Compound & Space group & Functional & Bulk elastic modulus [GPa] & observed \\
\hline
Ti4Ge2C3 & P-3m1 & r2SCAN meta-GGA & 172 & - \\
CsMgTeBr & P$\bar{4}$2m & r2SCAN+rVV10 & 14 & - \\
Zr$_{4}$Cu$_{4}$In$_{3}$Ge (zirconium copper indium germanide) & P$\bar{4}$3m & r2SCAN meta-GGA & 115 & - \\
Lu$_{2}$Te$_{3}$ (lutetium telluride) & C2/m & r2SCAN+rVV10 & 29 & - \\
BaLa$_{2}$SnOS & P4/nmm & r2SCAN+rVV10 & 60 & - \\
delta′-Ti$_{2}$N & - & r2SCAN meta-GGA & 193 & - \\
Cr2W2O9 & R-3c & r2SCAN+U & 204 & - \\
intermetallic Ba$_{2}$MnPd$_{2}$ & P$\bar{3}$m1 & r2SCAN meta-GGA & 19 & - \\
TiGeSb & P4/nmm & r2SCAN meta-GGA & 107 & - \\
Cd3Al2Sn3As8 & I-43m & r2SCAN+rVV10 & 60 & - \\
intermetallic Ru$_{3}$Al$_{2}$ & I4/mmm & r2SCAN meta-GGA & 240 & - \\
ZnAs$_{2}$O$_{4}$ & P4$_{2}$/mbc & r2SCAN meta-GGA & 59 & - \\
Ti6Ni17Si7 & I4mm & r2SCAN meta-GGA & 216 & - \\
Mo7TcGe8Si8 & I4mm & r2SCAN meta-GGA & 194 & - \\
Mo$_{3}$SbSe$_{5}$ & Cm & r2SCAN+rVV10 & 58 & - \\
Mg$_{4}$ZnS$_{5}$ (magnesium zinc sulfide) & P2/m & r2SCAN+rVV10 & 76 & - \\
TiTe$_{4}$ (titanium telluride) & P4/mcc & r2SCAN meta-GGA & 31 & - \\
Ag$_{2}$MgGeS$_{4}$ & I$\bar{4}$ & r2SCAN meta-GGA & 60 & - \\
GeO$_{2}$ & I4$_{1}$/amd & r2SCAN meta-GGA & 200 & GeO2 (argutite, P42/mnm): bulk modulus 258 GPa (isothermal) \\
MgNi$_{2}$H$_{3}$ (magnesium nickel hydride) & Cmce & r2SCAN meta-GGA & 128 & - \\
intermetallic Nb$_{10}$ZnAl$_{4}$ & P4$_{2}$/mnm & r2SCAN meta-GGA & 167 & - \\
Zr$_{4}$BC & Imma & r2SCAN meta-GGA & 116 & - \\
ZrTaCN & P4/mmm & r2SCAN meta-GGA & 297 & - \\
Ru2Si3 & Pbcn & r2SCAN meta-GGA & 217 & - \\
BaSn$_{2}$Te$_{2}$ (barium tin telluride) & P$\bar{3}$m1 & r2SCAN+rVV10 & 30 & - \\
TaIr4Ge & P21/m & r2SCAN meta-GGA & 299 & - \\
intermetallic Ba$_{3}$CaAl$_{8}$ & Pmma & r2SCAN meta-GGA & 41 & - \\
Ag2Nb3Se6 & Pbcn & r2SCAN meta-GGA & 67 & - \\
La3MnSi5 & Imma & r2SCAN meta-GGA & 82 & - \\
B1 ScSe & - & r2SCAN meta-GGA & 88 & - \\
Ti$_{7}$MoN$_{8}$ (titanium molybdenum nitride) & Fm$\bar{3}$m & r2SCAN meta-GGA & 305 & - \\
Ba2MgMoO6 & Fm-3m & r2SCAN+U & 134 & - \\